{"compound": "SrCaTi2O6", "space_group": "Fm-3m", "method": "PBEsol", "remark": "doubtful: the cell and its end members may not have kept one structure", "energy of mixing ΔE_mix (reference states: SrTiO3 and CaTiO3, both in space group Pm-3m) [meV atom⁻¹]": 2.219}